Simulation summary

LAK on r2SCAN geometries predicts that an O atom (bonded to 4 Zn; 3.62 Å from the defect) at an O vacancy (charge +2; the missing O was bonded to 1 In and 2 Ga; nearest metals In at 2.5 Å, Ga at 2.6 Å, Ga at 2.8 Å, Zn at 3.3 Å and Zn at 3.3 Å) in low-density a-InGaZnO4 (ρ = 4.75 g/cm³) (remark: such values missed their lab check; a learned potential made the glass) has a quadrupole coupling C_Q of ¹⁷O of 2.60 MHz.